Calculated properties

gas-phase reaction B(vinyl)Cl2 → BCl2 + vinyl; CCSD(T)//PBE0-D3(BJ) (remark: not checked against measurements); bond dissociation enthalpy at 298 K 482.8 kJ/mol
gas-phase reaction TiBr(NMe2)3 → TiBr(NMe2)2 + NMe2; CCSD(T)//PBE0-D3(BJ) (remark: not checked against measurements); bond dissociation enthalpy at 298 K 355.6 kJ/mol
gas-phase reaction Ga(NMe2)(OiPr)2 → Ga(NMe2)(OiPr) + OiPr; r²SCAN-D4//PBE0-D3(BJ) (remark: not checked against measurements); bond dissociation enthalpy at 298 K 348.8 kJ/mol
gas-phase reaction Sn(tBu)4 → Sn(tBu)3 + tBu; r²SCAN-D4//PBE0-D3(BJ); bond dissociation enthalpy at 298 K 201.1 kJ/mol
gas-phase reaction Co(acac)(CO)2 → Co(acac)(CO) + CO, acac: acetylacetonato; ωB97M-V//PBE0-D3(BJ) (remark: this method missed its lab check; a ground state's spin is unsure); bond dissociation enthalpy at 298 K 74.1 kJ/mol; Gibbs energy of reaction at 298 K and 1 bar 32 kJ/mol; Gibbs energy of reaction at 500 K and 1 bar 2 kJ/mol; Gibbs energy of reaction at 700 K and 1 bar -27 kJ/mol
gas-phase reaction SeH(NHtBu) → SeH + NHtBu; ωB97M(2)//PBE0-D3(BJ) (remark: not checked against measurements); bond dissociation enthalpy at 298 K 229.7 kJ/mol
gas-phase reaction Zn(acac)2(AsH3) → Zn(acac)2 + AsH3, acac: acetylacetonato; ωB97M-V//PBE0-D3(BJ) (remark: not checked against measurements; a ligand is only loosely held); bond dissociation enthalpy at 298 K 12.4 kJ/mol; Gibbs energy of reaction at 298 K and 1 bar -20 kJ/mol; Gibbs energy of reaction at 500 K and 1 bar -45 kJ/mol; Gibbs energy of reaction at 700 K and 1 bar -70 kJ/mol
the gas-phase reaction SiCl3(OSiH3) → SiCl3 + OSiH3; PBE0-D3(BJ) (remark: not checked against measurements); bond dissociation enthalpy at 298 K 532.0 kJ/mol; reaction entropy at 298 K and 1 bar 167 J/(mol K)
gas-phase reaction Co(OAc)3 → Co(OAc)2 + OAc; ωB97M-V//PBE0-D3(BJ) (remark: not checked against measurements; the functionals disagree widely); bond dissociation enthalpy at 298 K 220.9 kJ/mol; Gibbs energy of reaction at 298 K and 1 bar 151 kJ/mol; Gibbs energy of reaction at 500 K and 1 bar 104 kJ/mol; Gibbs energy of reaction at 700 K and 1 bar 58 kJ/mol
gas-phase reaction Zn(acac)2(PH3) → Zn(acac)2 + PH3, acac: acetylacetonato; PBE0-D3(BJ) (remark: not checked against measurements; a ligand is only loosely held); bond dissociation enthalpy at 298 K 11.2 kJ/mol; reaction entropy at 298 K and 1 bar 105 J/(mol K)
gas-phase reaction SnH2Cl2 → SnH2Cl + Cl; r²SCAN-D4//PBE0-D3(BJ); bond dissociation enthalpy at 298 K 375.9 kJ/mol
gas-phase reaction Fe(CO)4(py) → Fe(CO)4 + pyridine, py: pyridine; ωB97M-V//PBE0-D3(BJ) (remark: this method missed its lab check; unsure, as CCSD(T) disagrees; a ground state's spin is unsure); bond dissociation enthalpy at 298 K 101.7 kJ/mol; Gibbs energy of reaction at 298 K and 1 bar 46 kJ/mol; Gibbs energy of reaction at 500 K and 1 bar 5 kJ/mol; Gibbs energy of reaction at 700 K and 1 bar -34 kJ/mol
gas-phase reaction La(tBu)Cl2 → LaCl2 + tBu; CCSD(T)//PBE0-D3(BJ) (remark: not checked against measurements); bond dissociation enthalpy at 298 K 249.8 kJ/mol
the gas-phase reaction Sn(SiH3)4 → Sn(SiH3)3 + SiH3; PBE0-D3(BJ); bond dissociation enthalpy at 298 K 261.4 kJ/mol; reaction entropy at 298 K and 1 bar 174 J/(mol K)
the gas-phase reaction Hf(OH)(OMe)3 → Hf(OH)(OMe)2 + OMe; r²SCAN-D4//PBE0-D3(BJ) (remark: not checked against measurements); bond dissociation enthalpy at 298 K 460.0 kJ/mol
gas-phase reaction SnH3I → SnH3 + I; CCSD(T)//PBE0-D3(BJ); bond dissociation enthalpy at 298 K 269.0 kJ/mol
gas-phase reaction Sn(nPr)4 → Sn(nPr)3 + nPr; ωB97M(2)//PBE0-D3(BJ); bond dissociation enthalpy at 298 K 286.0 kJ/mol
gas-phase reaction IrCp(chd) → Ir(chd) + Cp, chd: 1,3-cyclohexadiene; ωB97M-V//PBE0-D3(BJ) (remark: not checked against measurements); bond dissociation enthalpy at 298 K 534.1 kJ/mol; Gibbs energy of reaction at 298 K and 1 bar 469 kJ/mol; Gibbs energy of reaction at 500 K and 1 bar 424 kJ/mol; Gibbs energy of reaction at 700 K and 1 bar 379 kJ/mol
gas-phase reaction B(nPr)3 → B(nPr)2 + nPr; r²SCAN-D4//PBE0-D3(BJ) (remark: not checked against measurements); bond dissociation enthalpy at 298 K 377.4 kJ/mol
gas-phase reaction Ir(thd)(C2H4)2 → Ir(C2H4)2 + thd, thd: 2,2,6,6-tetramethyl-3,5-heptanedionato; r²SCAN-D4//PBE0-D3(BJ) (remark: not checked against measurements); bond dissociation enthalpy at 298 K 377.1 kJ/mol
gas-phase reaction Ru(C6H6)(dmbd) → Ru(dmbd) + C6H6, dmbd: 2,3-dimethylbutadiene; ωB97M(2)//PBE0-D3(BJ) (remark: not checked against measurements; far from the other functionals); bond dissociation enthalpy at 298 K 352.4 kJ/mol
gas-phase reaction Mo(CO)5(SMe2) → Mo(CO)5 + Me2S; CCSD(T)//PBE0-D3(BJ); bond dissociation enthalpy at 298 K 140.1 kJ/mol
gas-phase reaction BH2(CF3) → BH2 + CF3; PBE0-D3(BJ) (remark: not checked against measurements); bond dissociation enthalpy at 298 K 413.5 kJ/mol; reaction entropy at 298 K and 1 bar 153 J/(mol K)
gas-phase reaction Nb(OMe)5 → Nb(OMe)4 + OMe; ωB97M-V//PBE0-D3(BJ) (remark: not checked against measurements); bond dissociation enthalpy at 298 K 366.7 kJ/mol; Gibbs energy of reaction at 298 K and 1 bar 310 kJ/mol; Gibbs energy of reaction at 500 K and 1 bar 274 kJ/mol; Gibbs energy of reaction at 700 K and 1 bar 239 kJ/mol
gas-phase reaction Ru(EtCp)(dmpd) → Ru(dmpd) + EtCp, dmpd: 2,4-dimethylpentadienyl; r²SCAN-D4//PBE0-D3(BJ) (remark: not checked against measurements); bond dissociation enthalpy at 298 K 503.0 kJ/mol
gas-phase reaction ReO3F → ReO3 + F; r²SCAN-D4//PBE0-D3(BJ); bond dissociation enthalpy at 298 K 540.5 kJ/mol
gas-phase reaction GeH3(SiMe3) → GeH3 + SiMe3; ωB97M-V//PBE0-D3(BJ); bond dissociation enthalpy at 298 K 316.5 kJ/mol; Gibbs energy of reaction at 298 K and 1 bar 268 kJ/mol; Gibbs energy of reaction at 500 K and 1 bar 234 kJ/mol; Gibbs energy of reaction at 700 K and 1 bar 201 kJ/mol
the gas-phase reaction SH2 → SH + H; r²SCAN-D4//PBE0-D3(BJ) (remark: not checked against measurements); bond dissociation enthalpy at 298 K 372.2 kJ/mol
gas-phase reaction BCpMe2 → BCpMe + Me; ωB97M-V//PBE0-D3(BJ) (remark: not checked against measurements); bond dissociation enthalpy at 298 K 399.1 kJ/mol; Gibbs energy of reaction at 298 K and 1 bar 353 kJ/mol; Gibbs energy of reaction at 500 K and 1 bar 321 kJ/mol; Gibbs energy of reaction at 700 K and 1 bar 287 kJ/mol
gas-phase reaction WCp(CO)2(NO) → WCp(CO)2 + NO; r²SCAN-D4//PBE0-D3(BJ) (remark: not checked against measurements; a ground state's spin is unsure); bond dissociation enthalpy at 298 K 426.6 kJ/mol
gas-phase reaction Zr(CH2SiMe3)(NMe2)3 → Zr(NMe2)3 + CH2SiMe3; ωB97M-V//PBE0-D3(BJ) (remark: not checked against measurements); bond dissociation enthalpy at 298 K 327.7 kJ/mol; Gibbs energy of reaction at 298 K and 1 bar 267 kJ/mol; Gibbs energy of reaction at 500 K and 1 bar 224 kJ/mol; Gibbs energy of reaction at 700 K and 1 bar 181 kJ/mol
gas-phase reaction TeHI → TeH + I; r²SCAN-D4//PBE0-D3(BJ) (remark: spin-orbit coupling is treated only roughly); bond dissociation enthalpy at 298 K 155.5 kJ/mol